Hf3Sb4 [I4/mmm] was studied in PET-OMAD-S (machine-learned potential), where its lowest optical phonon at the zone centre (negative if imaginary) equals 57.16 cm⁻¹. AlNi6Ti [Pmm2] was studied in PET-OMat-S (machine-learned potential), where its lowest optical phonon at the zone centre (negative if imaginary) equals 126.8 cm⁻¹.